Simulation summary

We ran r2SCAN+U shifted to the HSE06 gap on Bi2CoMnO6 (space group C2/c) and found that its static index of refraction (electronic only) is 2.63, its electronic dielectric constant is 6.94, its index of refraction at 589 nm is 2.86, its Δn (long-wavelength limit) is 0.063, its birefringence at 589 nm is 0.096 and its photon energy hν at the 1 per micron onset of direct absorption is 2.57 eV.
We ran r2SCAN on MgZr9In2 (space group P4/mmm) and found that its Drude plasma frequency is 2.94 eV, its root-mean-square Fermi velocity is 2.76 ×10⁵ m/s, its product of resistivity and mean free path is 16.9 ×10⁻¹⁶ Ω m², its lowest plasma frequency ω_p is 2.93 eV, its maximum Drude plasma frequency is 2.95 eV and its ρλ along the most favorable axis is 16.7 ×10⁻¹⁶ Ω m².
We ran r2SCAN on Eu3Sc2O7 (space group Cmc21) and found that its calculated E_gap is 0.0 eV.
We ran r2SCAN on SrCaAgAu (space group F-43m) and found that its avg. Bader charge (Sr) is 1.32 e, its avg. Bader charge (Ca) is 1.36 e, its avg. Bader charge (Ag) is -1.12 e and its avg. Bader charge (Au) is -1.56 e.
We ran r2SCAN+rVV10 on SnBi2Se (space group P21/m) and found that its ⟨V_Bader⟩(Sn) is 26.5 Å³, its ⟨V_Bader⟩(Bi) is 32.6 Å³ and its ⟨V_Bader⟩(Se) is 32.6 Å³.
When Hf5Al11 (space group P4mm) is calculated with r2SCAN, the avg. Bader charge (Hf) is 0.65 e and the avg. Bader charge (Al) is -0.30 e.
When YNiAl (space group P-62m) is calculated with r2SCAN, the Drude plasma frequency is 4.02 eV, the root-mean-square Fermi velocity is 3.79 ×10⁵ m/s, the product of resistivity and mean free path is 12.6 ×10⁻¹⁶ Ω m², the lowest plasma frequency ω_p is 3.30 eV, the maximum Drude plasma frequency is 5.16 eV and the ρλ along the most favorable axis is 8.18 ×10⁻¹⁶ Ω m².
We ran r2SCAN on CaRh6SiP3 (space group P-6m2) and found that its V/N is 14 Å3/atom.
We ran r2SCAN+rVV10 on Rb3Ca2CuCl9 (space group C2/m) and found that its VB effective density of states at 300 K is 2.8e+20 cm⁻³, its energy separation to the next valence band of the same spin is 0.70 eV and its energy separation between the spin-up and spin-down valence-band maxima is 0.39 eV.
When V2W5 (space group C2/m) is calculated with r2SCAN, the avg. Bader charge (V) is 0.81 e and the avg. Bader charge (W) is -0.32 e.
When SrCaGa3 (space group Cmcm) is calculated with r2SCAN, the elastic stiffness C11 is 72.1 GPa, the elastic stiffness C12 is 23.3 GPa, the elastic stiffness C13 is 19.3 GPa, the elastic stiffness C22 is 94.1 GPa, the elastic stiffness C23 is 25.6 GPa and the elastic stiffness C33 is 105 GPa.
When Mg2Ag5In2 (space group Amm2) is calculated with r2SCAN, the V/N is 19 Å3/atom.
When Tl2Ti2O7 (space group C2/m) is calculated with r2SCAN shifted to the HSE06 gap, the photon energy hν at the 1 per micron onset of direct absorption is 3.31 eV, the calculated E_onset − E_g is 0.15 eV, the photon energy hν at the 10 per micron onset of direct absorption is 4.25 eV, the linear absorption coefficient (direct transitions, 589 nm) is 0.00 per μm and the photovoltaic efficiency limit of a 0.5 μm film from direct optical transitions is 1.9 %.
We ran HSE06 on Cs2PbCdBr6 (space group Fm-3m) and found that its calculated smallest valence-to-conduction band separation at the same k-point is 3.49 eV, its calculated fundamental gap including spin–orbit effects is 2.40 eV and its calculated lowest direct bandgap including spin-orbit interaction is 3.25 eV.
We ran r2SCAN on FrRbAg2F5 (space group P4/mmm) and found that its net μ_spin (SOC) is 0.32 μB per formula unit.
When Y2Rh3ZnSi4 (space group P-4m2) is calculated with r2SCAN, the nearest-neighbour bond length d(Rh–Si) is 2.35 Å, the nearest-neighbour bond length d(Zn–Si) is 2.48 Å and the nearest-neighbour bond length d(Y–Si) is 3.09 Å.